Computed values

formula; case; method; remark; change in apparent activation energy relative to the clean surface, both measured from the gas phase [eV]
decomposition of surface-bound CH3CH(CH3)OH to surface-bound CH3CH(CH3)O and H on Mo(110) with 10.7 coadsorbed CO per nm²; surface cell area 1.12 nm²; optB88-vdW//rev-vdW-DF2; "the same calculation in rev-vdW-DF2 missed its lab check on clean surfaces' barriers; it binds differently on the clean surface"; 1.43
the reaction Ru(MeCp)2* + O* → Ru(cyclo[C(CH2)CHCHCHCH])(MeCp)* + OH* on Ru(0001) precovered with 7.5 O per nm²; 1.59 nm² cell; RPBE//rev-vdW-DF2; the clean surface's cell may differ in width; 0.24
the reaction Ir(EtCp)(cod)* → Ir(cyclo[CCH2CH2CHCHCH2CH2CH])(EtCp)* + H* on Ir(211) precovered with 7.7 O per nm²; 1.82 nm² cell, cod: 1,5-cyclooctadiene; rev-vdW-DF2; "this method missed its lab check on clean surfaces' barriers; the barrier may be too high, as the path starts above the reactants' lowest state; the clean surface was searched harder than the layer; it binds differently on the clean surface"; 3.85
decomposition of surface-bound RhCl3 to surface-bound RhCl2 and Cl on Rh(111) with 7.9 coadsorbed NH per nm²; surface cell area 1.01 nm²; r2SCAN+rVV10//rev-vdW-DF2; "the same calculation in rev-vdW-DF2 missed its lab check on clean surfaces' barriers; the layer rearranges into a higher form than its reference, and a lower one may exist; the slab's lower magnetic state isn't used; the clean surface's value is doubtful"; 1.37